First-principles data

| formula | symmetry | system | observed | method | remark | work function Φ [eV] |
|---|---|---|---|---|---|---|
| VCoAg (100) | No. 44 | 7.4 Å slab | - | PBE | doubtful | 4.13 |
| CuAu-type MgIn (110) | - | 6.9 Å slab | - | PBEsol | - | 3.91 |
| aurostibite (AuSb2) | - | (001) surface plane, 13.6 Å slab | - | r2SCAN+D4 | - | 4.49 |
| W2GeSi3 (010) | No. 38 | 6.9 Å slab | - | PBE | - | 4.33 |
| ZrTiN2 | R-3m | (10-10) surface, 3.6 Å film | - | PBE | - | 3.69 |
| rock-salt TiN (110) | - | 5.9 Å slab | TiN (Fm-3m): work function 4.6 eV | LDA | - | 3.61 |
| MoGeSi (100) | No. 31 | 6.7 Å slab | - | LDA | - | 4.85 |
| SrPd2As2 (100) | No. 139 | 6.5 Å slab | - | LDA | - | 4.12 |
| IrO2 | Pa-3 | (001) surface, 7.3 Å film | - | PBEsol | - | 5.54 |
| Ti2Mo2CN (100) | No. 119 | 8.5 Å slab | - | PBE | - | 3.87 |
| Ni3Ga4 (001) | No. 12 | 13.7 Å slab | - | r2SCAN+rVV10 | - | 4.51 |
| ThPdSn | F-43m | (110) surface, 14.2 Å film | - | PBEsol | - | 3.45 |
| NdCo2Ge2 (101) | No. 139 | 7.3 Å slab | - | PBEsol | not the ground state | 4.51 |
| BiSb3Se2Te4 | - | Ti substituting for Sb (site 2 of 3) in a sheet, 1 in 6 | - | PBEsol | doubtful | 4.32 |
| VSnS4 | No. 12 | two-dimensional structure, thickness of 2 layers | - | r2SCAN+rVV10 | doubtful: the cells may differ in a second way, such as a distortion that only some of them made, so their differences needn't come from the stated change | 6.32 |
| ScCoSn (110) | No. 69 | 9.1 Å slab | - | PBEsol | - | 3.56 |
| Mn3Si (110) | No. 225 | 7.9 Å slab | - | RPBE | - | 4.48 |
| FeB-type TiSi (100) | No. 62 | 12.9 Å slab | - | PBEsol | - | 2.98 |
| CrFeTe2 | Imm2 | (010) surface, 11.4 Å film | - | PBE | - | 4.53 |
| WMo2Si6 (001) | No. 21 | 6.6 Å slab | - | PBE | - | 4.22 |
| SOD-MgO (001) | - | 3.8 Å slab | MgO (Fm-3m): work function 4.4 eV | PBE | - | 4.02 |
| CoWP (010) | No. 62 | 7.5 Å slab | - | PBEsol | - | 4.91 |
| Co2GeSi (100) | No. 4 | 13.6 Å slab | - | PBE | - | 4.51 |
| B3SbAs2 (010) | No. 44 | 5.2 Å slab | - | SCAN | - | 5.22 |